Simulation summary

PBEsol predicts that LiNi2CuB2 (P6_222, No. 180) has a volume of 9.6 Å³ per atom.